Calculated properties

cadmium telluride CdTe, Te antisite on the Cd site, charge +2, atom: Te with 4 Te at 2.95 to 2.98 Å, part of the defect | r2SCAN | net Bader charge on Te in the ground state 0.39 e
bare monoclinic HfO2(-111), ordered monolayer of the carboxylic acid C8H8O2 (R-COOH → RCOO* + H*, R = benzyl, H* on a surface anion), 2.29 molecules per nm², 1 per cell | BEEF-vdW on rev-vdW-DF2 geometries (remark: this kind of calculation missed its lab check; such changes were mostly too negative) | work function shift relative to the uncoated surface, from the vacuum potential step in the absence of band bending -1.25 eV